Calculated properties

Y2Ti3O9 (space group Cc), wavelength: 1550
functional: at 1550 nm, r2SCAN carried to HSE06's gap by Miller's rule
largest phase-matched effective d at 1550 nm: 0.94 pm/V
phase-matched d²/n³ at 1550 nm: 0.09 pm²/V²
powder's d at 1550 nm: 4.50 pm/V
largest d for like polarisations at 1550 nm: 9.17 pm/V